According to DD-r2SCAN, Cd on Sn's site in rutile SnO2 (space group P42/mnm) (in its lowest form at each charge) (remark: not checked against measurements) has a relaxation volume (charge -1, Fermi level at the valence band top) of 6.2 Å³ and a relaxation volume (charge -1, Fermi level at the conduction band bottom) of -2.4 Å³.
According to r²SCAN, a native nitrogen interstitial paired with substitutional manganese on the gallium site in gallium nitride (lowest formation energy configuration for each q) (remark: not checked against measurements) has a relaxation volume (charge +1, Fermi level at the valence band top) of 10.6 Å³, a relaxation volume (charge +1, Fermi level at the conduction band bottom) of 16.3 Å³, a slope of the formation energy with tensile biaxial strain in the (001) plane (charge +1, Fermi level at the valence band top) of -298 meV/%, a slope of the formation energy with tensile strain under uniaxial stress along [100] (charge +1, Fermi level at the valence band top, minimum over orientations) of -129 meV/% and a slope of the formation energy with tensile strain under uniaxial stress along [100] (charge +1, Fermi level at the valence band top, maximum over orientations) of -73 meV/%.
According to DD-r2SCAN, Mg on Hf's site next to Sc on Hf's site in HfO2 (space group Pca21) (in its lowest form at each charge) (remark: the pair may not be bound; not checked against measurements) has a relaxation volume (charge -3, Fermi level at the valence band top) of 4.5 Å³, a relaxation volume (charge -3, Fermi level at the conduction band bottom) of -1.0 Å³, a slope of the formation energy with tensile biaxial strain in the (001) plane (charge -3, Fermi level at the valence band top) of -52 meV/% and a slope of the formation energy with tensile strain under uniaxial stress along [100] (charge -3, Fermi level at the valence band top) of 40 meV/%.
According to DD-r2SCAN, an oxygen vacancy paired with substitutional titanium on the zirconium site in monoclinic zirconia (space group #14) (lowest formation energy configuration for each q) (remark: not checked against measurements) has a relaxation volume (charge +2, Fermi level at the valence band top) of -6.2 Å³, a relaxation volume (charge +2, Fermi level at the conduction band bottom) of -5.6 Å³, a slope of the formation energy with tensile biaxial strain in the (001) plane (charge +2, Fermi level at the valence band top) of 136 meV/% and a slope of the formation energy with tensile strain under uniaxial stress along [100] (charge +2, Fermi level at the valence band top) of 71 meV/%.
According to DD-r2SCAN, substitutional gold on the germanium site in rutile germanium dioxide (lowest formation energy configuration for each q) (remark: not checked against measurements) has a relaxation volume (charge -1, Fermi level at the valence band top) of 11.7 Å³ and a relaxation volume (charge -1, Fermi level at the conduction band bottom) of 3.4 Å³.
According to HSE06, Sc on Al's site next to Zr on Al's site in wurtzite AlN (space group P63mc) (in its lowest form at each charge) (remark: not checked against measurements) has a relaxation volume (charge +1, Fermi level at the valence band top) of 15.1 Å³, a relaxation volume (charge +1, Fermi level at the conduction band bottom) of 22.1 Å³, a slope of the formation energy with tensile biaxial strain in the (001) plane (charge +1, Fermi level at the valence band top) of -316 meV/%, a slope of the formation energy with tensile strain under uniaxial stress along [100] (charge +1, Fermi level at the valence band top, minimum over orientations) of -117 meV/% and a slope of the formation energy with tensile strain under uniaxial stress along [100] (charge +1, Fermi level at the valence band top, maximum over orientations) of -110 meV/%.
At the PBEsol level, interstitial Hf in alpha-Al2O3 (space group R-3c) (in the lowest form on its migration path) (remark: not checked against measurements) shows a relaxation volume (charge +2, Fermi level at the valence band top) of 28.0 Å³ and a relaxation volume (charge +2, Fermi level at the conduction band bottom) of 44.4 Å³.
According to DD-r2SCAN, substitutional titanium on the silicon site paired with substitutional sulfur on the carbon site in 4H-silicon carbide (space group #186) (lowest formation energy configuration for each q) (remark: not checked against measurements) has a relaxation volume (charge +1, Fermi level at the valence band top) of 14.7 Å³, a relaxation volume (charge +1, Fermi level at the conduction band bottom) of 15.2 Å³, a slope of the formation energy with tensile biaxial strain in the (001) plane (charge +1, Fermi level at the valence band top) of -557 meV/%, a slope of the formation energy with tensile strain under uniaxial stress along [100] (charge +1, Fermi level at the valence band top, minimum over orientations) of -228 meV/% and a slope of the formation energy with tensile strain under uniaxial stress along [100] (charge +1, Fermi level at the valence band top, maximum over orientations) of -211 meV/%.
At the DD-r2SCAN level, a hydrogen interstitial paired with substitutional sulfur on the phosphorus site in gallium phosphide (lowest formation energy configuration for each q) (remark: the pair may not be bound; not checked against measurements) shows a relaxation volume (charge +2, Fermi level at the valence band top) of 14.6 Å³, a relaxation volume (charge +2, Fermi level at the conduction band bottom) of 8.8 Å³, a slope of the formation energy with tensile biaxial strain in the (001) plane (charge +2, Fermi level at the valence band top, minimum over orientations) of -95 meV/%, a slope of the formation energy with tensile biaxial strain in the (001) plane (charge +2, Fermi level at the valence band top, maximum over orientations) of -93 meV/%, a slope of the formation energy with tensile strain under uniaxial stress along [110] (charge +2, Fermi level at the valence band top, minimum over orientations) of -65 meV/% and a slope of the formation energy with tensile strain under uniaxial stress along [110] (charge +2, Fermi level at the valence band top, maximum over orientations) of -28 meV/%.
According to r²SCAN, substitutional tin on the silicon site paired with substitutional fluorine on the oxygen site in alpha-quartz silica (space group #154) (lowest formation energy configuration for each q) (remark: not checked against measurements) has a relaxation volume (charge 0) of 29.7 Å³.
According to r²SCAN, gallium on the arsenic site paired with substitutional boron on the gallium site in gallium arsenide (lowest formation energy configuration for each q) has a relaxation volume (charge -1, Fermi level at the valence band top) of -17.9 Å³, a relaxation volume (charge -1, Fermi level at the conduction band bottom) of -35.6 Å³, a slope of the formation energy with tensile biaxial strain in the (001) plane (charge -1, Fermi level at the valence band top, minimum over orientations) of 65 meV/%, a slope of the formation energy with tensile biaxial strain in the (001) plane (charge -1, Fermi level at the valence band top, maximum over orientations) of 106 meV/%, a slope of the formation energy with tensile strain under uniaxial stress along [110] (charge -1, Fermi level at the valence band top, minimum over orientations) of 25 meV/% and a slope of the formation energy with tensile strain under uniaxial stress along [110] (charge -1, Fermi level at the valence band top, maximum over orientations) of 75 meV/%.